{"formula": "Ir₂Lu₂Sr₃Ba₃O₁₂", "sg": "R32", "xc": "r2SCAN meta-GGA", "net moment [μB/atom]": 0.00}
{"formula": "Li2LaInSe4", "sg": "I-42m", "xc": "r2SCAN meta-GGA", "net moment [μB/atom]": 0.00}
{"formula": "MoCoTeO₆", "sg": "P2₁2₁2", "xc": "r2SCAN+U+rVV10", "net moment [μB/atom]": 0.00}
{"formula": "Zr₈C₇O₂", "sg": "P-3m1", "xc": "r2SCAN meta-GGA", "net moment [μB/atom]": 0.00}